r2SCAN+rVV10 run on KRh2GeP [Pnma] finished: crystallographic density D_x = 5.65 g/cm³, E_hull (compound itself excluded from the hull) = -15 meV/atom, E_coh = 4.72 eV/atom, total density of states (TDOS) at E_F = 0.23 per eV per atom
r2SCAN run on CeNBr [P4/nmm] finished: crystallographic density D_x = 5.92 g/cm³, E_coh = 5.33 eV/atom
r2SCAN+rVV10 run on rubidium sulfide (RbS) [No. 152] finished: crystallographic density D_x = 2.78 g/cm³, E_hull (compound itself excluded from the hull) = 39 meV/atom, E_coh = 3.02 eV/atom; vs observed: RbS (phase not stated): density 2.79 g/cm³
r2SCAN+U run on CsMnO3H [No. 63] finished: crystallographic density D_x = 4.61 g/cm³, E_hull (compound itself excluded from the hull) = 122 meV/atom